- CuLiBa2As2 in Amm2, no. 38, superlattice with 2/2 periodicity: LDA (remark: doubtful: the gap is so narrow that the bands may be inverted) harmonic average of the effective mass of holes over crystal directions 0.341 m0
- NbGaSrBaO6 in F-43m, no. 216, superlattice with 1/1 periodicity: r²SCAN+rVV10 harmonic average of the effective mass of holes over crystal directions 1.260 m0
- SnMg2SiN4 in Cm, no. 8, superlattice with 1/1 periodicity: AK13 (remark: doubtful) harmonic average of the effective mass of holes over crystal directions 1.954 m0
- hexagonal La2O3 in P-3m1, no. 164: PBEsol (remark: doubtful) harmonic average of the effective mass of holes over crystal directions 1.557 m0
- PbZrBa2O6 in C2/m, no. 12: r2SCAN (remark: doubtful) harmonic average of the effective mass of holes over crystal directions 1.938 m0
- BaCsSb in P4/nmm, no. 129: LDA (remark: doubtful) harmonic average of the effective mass of holes over crystal directions 0.975 m0
- CaBaO4 in Cmme, no. 67, superlattice with 2/2 periodicity: PBEsol (remark: doubtful: two programs disagree under PBEsol) harmonic average of the effective mass of holes over crystal directions 2.644 m0
- scheelite-type MoCaO4: r2SCAN harmonic average of the effective mass of holes over crystal directions 2.155 m0
- Pt2Ge2TeSe in P2_1, no. 4, superlattice with 4/4 periodicity: r2SCAN (remark: doubtful) harmonic average of the effective mass of holes over crystal directions 0.256 m0
- CoNbSi in F-43m, no. 216: r2SCAN harmonic average of the effective mass of holes over crystal directions 0.553 m0, arithmetic mean of the Voigt and Reuss shear moduli 117.8 GPa, Hill Young's modulus EH 297.3 GPa, C11 367.0 GPa, C12 128.9 GPa, C44 117.0 GPa
- In2SeS in Pmn2_1, no. 31, superlattice with 2/2 periodicity: HSE06 harmonic average of the effective mass of holes over crystal directions 0.576 m0, median ħω of optical transitions 4.636 eV
- Sc2LiNaS4 in P3m1, no. 156, superlattice with 3/3 periodicity: r2SCAN harmonic average of the effective mass of holes over crystal directions 0.546 m0, median ħω of optical transitions 5.514 eV
- MnWO4 in P2/c: HISS (remark: not the ground state) harmonic average of the effective mass of holes over crystal directions 1.025 m0, maximum local spin moment 4.427 μ_B [measured: ordered moment = 4.42 μB (for Mn)]
- LaCmBr6 in P-6, no. 174: PBEsol (remark: doubtful) harmonic average of the effective mass of holes over crystal directions 1.510 m0
- Zn2SiGeP2Sb2 in P1, no. 1, superlattice with 1/1 periodicity: r2SCAN harmonic average of the effective mass of holes over crystal directions 0.175 m0
- Sn4Pb2S4TeSe in Cm, no. 8, superlattice with 1/1 periodicity: r2SCAN harmonic average of the effective mass of holes over crystal directions 0.279 m0
- B4SbAsP2 in Pm, no. 6, superlattice with 1/1 periodicity: GFN1-xTB (tight binding) harmonic average of the effective mass of holes over crystal directions 0.254 m0, arithmetic mean of the Voigt and Reuss shear moduli 117.1 GPa, Hill Young's modulus EH 277.6 GPa, highest Gamma-point phonon wavenumber of the calculated cell 772.3 cm⁻¹, ν_VRH 0.185, empirical Vickers hardness estimate 17.68 GPa
- Mg2ZrTiO6 in R3, 1 + 1 superlattice: MS-B86bl (remark: doubtful) harmonic average of the effective mass of holes over crystal directions 3.037 m0
- GaAlAg2O4 in R-3m, no. 166, superlattice with 1/1 periodicity: r2SCAN (remark: doubtful) harmonic average of the effective mass of holes over crystal directions 0.789 m0
- Pb2H2O2ClBr in P3m1, no. 156: LDA harmonic average of the effective mass of holes over crystal directions 1.832 m0
- Rb2Pb2AsBi in P3m1, no. 156: LAK harmonic average of the effective mass of holes over crystal directions 0.490 m0, median ħω of optical transitions 2.325 eV
- AlCsAsH in P3m1, no. 156: PBEsol harmonic average of the effective mass of holes over crystal directions 1.468 m0, arithmetic mean of the Voigt and Reuss shear moduli 21.03 GPa, Hill Young's modulus EH 52.53 GPa, C11 79.80 GPa, C12 24.39 GPa, C13 18.66 GPa
- Cu3KCs2AsP in R3m, no. 160: r2SCAN harmonic average of the effective mass of holes over crystal directions 1.420 m0
- CuCNSe in P63mc: HSE06 harmonic average of the effective mass of holes over crystal directions 0.583 m0
- chalcopyrite-type ZnSiP2: HLE17 harmonic average of the effective mass of holes over crystal directions 0.383 m0 [measured: hole mass = 0.4 m_e]
- Nb2GaScO8 in P-1, no. 2, superlattice with 2/2 periodicity: LAK (remark: doubtful) harmonic average of the effective mass of holes over crystal directions 3.076 m0
- InS in Pnnm, no. 58: HSE06 harmonic average of the effective mass of holes over crystal directions 0.526 m0, median ħω of optical transitions 5.170 eV
- LiSrSbTe3 in P2_1/m, no. 11: PBEsol (remark: doubtful) harmonic average of the effective mass of holes over crystal directions 0.475 m0
- ZnMgC in P4/nmm, no. 129, superlattice with 1/1 periodicity: r2SCAN harmonic average of the effective mass of holes over crystal directions 0.270 m0, median ħω of optical transitions 4.836 eV
- Cd2K2TlRbO4 in P4mm, no. 99, superlattice with 1/1 periodicity: r2SCAN harmonic average of the effective mass of holes over crystal directions 0.547 m0
- CuYMgAs2 in P3m1, no. 156: vdW-DF2 harmonic average of the effective mass of holes over crystal directions 0.221 m0
- Fe3Hf2As2 in R3m, no. 160: PBEsol harmonic average of the effective mass of holes over crystal directions 0.461 m0